Computed values

Crystal & Space group & Case & Functional & Mean initial-state estimate of the O 1s binding energy [eV] & Range of the initial-state estimates of O 1s over the sites [eV] \\
\hline
RbScHBP2O9 & P-1 & element: O & r²SCAN, initial state alone & 526.55 & 0.99 \\